Computed values

crystal & space group & case & functional & remark & result \\
\hline
trigonal La₂O₂Se (lanthanum oxyselenide) & No. 164 & (112̄0) slab, t_film = 8.1 Å & PBEsol & - & VBM depth below vacuum 4.16 eV \\
V4Fe4Bi3As & P-43m & - & SevenNet-l3i5 (machine-learned potential) & - & bulk elastic modulus 158 GPa \\
rhombohedral Mg₂SiSe₆S & No. 146 & - & PET-OMat-S (machine-learned potential) & doubtful: it includes the strain energy of another functional's geometry & ΔHf -0.48 eV/atom \\
tetragonal Y₂ScInN₄ & No. 139 & (100) slab, t_film = 4.8 Å & PBE & - & VBM depth below vacuum 3.27 eV \\